Simulation summary

TlAgS2 [I-42d] was studied in r2SCAN+rVV10, where its compression modulus equals 57 GPa.
Ti4O5 [I4/m, no. 87] was studied in DFT (PBE), where its compression modulus equals 201 GPa.
Li2AgAl [F-43m] was studied in r2SCAN meta-GGA, where its compression modulus equals 54 GPa.
Ti5SnC3S [R3m, no. 160] was studied in r2SCAN meta-GGA, where its compression modulus equals 175 GPa.
Within r2SCAN meta-GGA, Cs2TlBiF6 [Fm-3m, no. 225] is found to have a compression modulus of 33 GPa.
Within r2SCAN+rVV10, ThGeF8 [Pm, no. 6] is found to have a compression modulus of 34 GPa.
Within r2SCAN meta-GGA, ZrTaNi2Be2 [P-62m, no. 189] is found to have a compression modulus of 168 GPa.
Cs2UO2Br4 [P21/c, no. 14] was studied in r2SCAN meta-GGA, where its compression modulus equals 11 GPa.
Within r2SCAN meta-GGA, NaTaN2 [R-3m, no. 166] is found to have a compression modulus of 147 GPa.
Ti5Mo5Ge2B4 [Cm, no. 8] was studied in r2SCAN meta-GGA, where its compression modulus equals 217 GPa.
Within r2SCAN meta-GGA, TaRe2Al [Fm-3m, no. 225] is found to have a compression modulus of 263 GPa.
Within r2SCAN+rVV10, FeGa2Se4 [P-42m, no. 111] is found to have a compression modulus of 50 GPa.
TiNb3WC5 [R3m, no. 160] was studied in DFT (PBE), where its compression modulus equals 303 GPa.
Within r2SCAN meta-GGA, Hf4B2O [R-3m] is found to have a compression modulus of 187 GPa.
ErRhIrSi2 [P4/nmm, no. 129] was studied in DFT (PBE), where its compression modulus equals 171 GPa.
HoPt2Ge2 [P4/nmm, no. 129] was studied in DFT (PBE), where its compression modulus equals 119 GPa.